Calculated properties

1. clean (0001)-oriented α-Al2O3 surface, surface Al atom (bonded to 3 O, and to Ru of the adsorbate; 0.5 Å above the adsorbate-free surface's top heavy atom) beside intact adsorbed Ru(EtCp)2, surface concentration Γ = 0.73 nm⁻²: r2SCAN ΔSCF on r2SCAN+rVV10 geometries (remark: its lab check passed, but had no case like this; its calibration, in a metal, may not carry over) Al 2p3/2 BE (vs. E_vac of the adsorbate-free surface, one-point calibration to experiment) 78.28 eV
2. clean RuAl(110) surface, surface Al atom (bonded to 6 Ru and 3 Al, and to C and W of the adsorbate; 0.1 Å below the adsorbate-free surface's top heavy atom) beside intact adsorbed W(CO)6, surface concentration Γ = 1.00 nm⁻²: RPBE ΔSCF on r2SCAN+rVV10 geometries (remark: its lab check passed, but had no case like this; its calibration, in a metal, may not carry over; at best metastable, as a reacted form is lower) aluminum 2p3/2 electron binding energy below the Fermi level after calibration against a single experimental peak 72.28 eV
3. bare AlN(10-10), surface Al atom (bonded to 3 N, and to N of the adsorbate; level with the adsorbate-free surface's top heavy atom; one of 2 alike) beside intact adsorbed SiH(NMe2)3, coverage 1.08 per nm²: HSE06 ΔSCF on r2SCAN+rVV10 geometries (remark: its lab check passed, but had no case like this; its calibration, in a metal, may not carry over; at best metastable, as a reacted form is lower) Al 2p3/2 BE (vs. E_vac of the adsorbate-free surface, one-point calibration to experiment) 77.88 eV